Simulation summary

With PBEsol, with the gap widened to HSE06's, we obtain for ZnBeSe2 [Pmc21] (carriers: holes) a high-frequency dielectric constant with the band gap corrected to the HSE06 value of 5.7 and a total (electronic + ionic) dielectric constant with the gap shifted to that of HSE06 of 8.2.